Calculated properties

Q: What does r²SCAN+rVV10 with PBEsol's Born charges and ε∞ give for perovskite BaTiO3 with 4 Bi for Ba and 4 Sc for Ti in 8 formula units (one quasi-random cell, stress-free, space group Cc, pseudocubic axes a ≤ b ≤ c, single domain at 0 K and fixed strain) (remark: this method missed its lab check; the cell is polar, so this may be a frozen ferroelectric's response)?
A: The orientationally averaged static dielectric constant is 39.8, the static κ along the a axis is 47.6, the static relative permittivity along the b axis is 47.6 and the c-axis static dielectric constant is 24.2.

Task: estimate the PBEsol result for P42/nmc-phase HfO2 whose cation sites are 12.5% Ho and whose O sites are 3.12% vacant, the vacancies compensating the dopant (stress-free, one quasi-random Hf28Ho4O62 cell) (remark: the same calculation in r2SCAN+rVV10 missed its lab check; the tetragonal cell is distorted, and is tetragonal only on average; the cell is held, and may deform if free).
Answer: one third of the trace of the static dielectric tensor at fixed strain 30.2, lowest principal static dielectric constant at constant strain 28.0, middle principal static relative permittivity at fixed strain 30.4 and largest principal static dielectric constant at fixed strain 32.1